Within RPBE//r2SCAN+rVV10, the removal of one surface atom as SiCl2(g) on silicon (110), monolayer hydrogen-terminated (one H per top Si atom), after 2.4 H per nm² are replaced by chlorine (1.25 nm² cell) (remark: not checked against measurements; an upper bound) is found to have a removal energy at the easiest site found, with any ligands taken from the surface of 3.96 eV.
Within r2SCAN+rVV10, the removal of one surface atom as SiH(g) on Si0.5Ge0.5(100)-(2×1), with one H on each dimer atom, after adsorbing 19.6 O per nm² (1.23 nm² cell) (remark: not checked against measurements; a rebuilt layer, which a real surface needn't reach; an upper bound; one random arrangement of the alloy) is found to have a removal energy at the easiest site found, with any ligands taken from the surface of 7.93 eV.